{"compound": "Cr3MnSe4", "space_group": "P2/m", "system": "+1.2% uniaxial strain along [100]", "method": "PBE", "calculated VBM–CBM gap [eV]": 0.00}
{"compound": "NaMnVF6", "space_group": "No. 102", "system": "+1% biaxial strain in the (001) plane, other dimensions held", "method": "HSEsol", "maximum atom-resolved spin moment [μB]": 4.638}
{"compound": "YGaAl6O12", "space_group": "No. 1", "method": "PBE", "mass per unit volume [g/cm^3]": 3.991, "avg. NN distance r_NN [angstrom]": 1.824, "lattice constant a [angstrom]": 6.112, "b lattice parameter [angstrom]": 6.344, "lattice parameter c [angstrom]": 6.564, "average distance from the Ga site to its 6 nearest neighbors [angstrom]": 2.033}
{"compound": "ordered Hf0.2Ti0.8N", "space_group": "No. 71", "system": "at 8 GPa", "method": "RPBE", "density of states N(E) averaged over approximately E_F ± 0.2 eV [states/eV per atom]": 0.397}
{"compound": "YScGaN3", "space_group": "No. 156", "system": "+1.5% biaxial strain in the (0001) plane, other dimensions held", "method": "PBE", "avg. NN distance r_NN [angstrom]": 2.287, "shortest center-to-vertex distance in the Sc coordination polyhedron [angstrom]": 2.266, "longest center-to-vertex distance in the Sc coordination polyhedron [angstrom]": 2.334}
{"compound": "Sc2Se2Te", "space_group": "No. 119", "method": "PBEsol", "mass per unit volume [g/cm^3]": 4.468, "avg. NN distance r_NN [angstrom]": 2.637, "lattice constant a [angstrom]": 4.081, "lattice parameter c [angstrom]": 16.75, "average distance from the Sc site to its first coordination shell [angstrom]": 2.706}
{"compound": "cubic perovskite calcium tin oxide", "space_group": "No. 221", "method": "r2SCAN", "remark": "doubtful", "directional harmonic mean hole mass ⟨1/m_h*⟩⁻¹ [m_0]": 1.040}
{"compound": "aluminium oxide", "space_group": "No. 160", "system": "+0.75% uniaxial strain along [11-20]", "method": "PBE", "lattice constant a [angstrom]": 3.031, "lattice parameter c [angstrom]": 17.48, "mass per unit volume [g/cm^3]": 3.630, "avg. NN distance r_NN [angstrom]": 1.880, "shortest center-to-vertex distance in the O coordination polyhedron [angstrom]": 1.755, "longest center-to-vertex distance in the O coordination polyhedron [angstrom]": 2.016, "lab value": "unstrained Al2O3 (phase not stated): density 3.98 g/cm³"}
{"compound": "VSnTe4", "system": "freestanding sheet", "method": "PBE", "E_vac − E_F [eV]": 4.87}
{"compound": "SnPtS4", "space_group": "No. 156", "system": "-0.8% biaxial strain in the (0001) plane", "method": "LDA", "average volume per atom [Å³/atom]": 19.7}
{"compound": "Sr2RuSnO6", "space_group": "No. 12", "system": "+2% biaxial strain in the (100) plane", "method": "LDA", "density of states N(E) averaged over approximately E_F ± 0.2 eV [states/eV per atom]": 0.515, "spin polarization near E_F [%]": -95.96, "maximum atom-resolved spin moment [μB]": 1.220}
{"compound": "Hf2CGe", "space_group": "Imm2", "method": "LAK", "density of states N(E) averaged over approximately E_F ± 0.2 eV [states/eV per atom]": 0.652, "⟨v_F⟩ [10⁵ m/s]": 3.464}
{"compound": "GeSiO4", "space_group": "P63mc", "system": "at 5 GPa", "method": "PBEsol", "average volume per atom [Å³/atom]": 18.7}
{"compound": "NbZrC2", "space_group": "P3m1", "method": "PBEsol", "average volume per atom [Å³/atom]": 13.6}
{"compound": "SbPF10", "space_group": "No. 2", "system": "on the lattice of BiPF10", "method": "PBE+D3", "electron effective mass m* [m_0]": 1.50}
{"compound": "Mg3CuO4", "space_group": "No. 221", "method": "MACE-MPA-0 (machine-learned potential)", "longitudinal sound velocity v_l (polycrystalline) [km/s]": 8.206, "transverse sound velocity v_t of the polycrystalline aggregate [km/s]": 4.752, "Debye temperature Θ_D from the average sound velocity [K]": 739.0}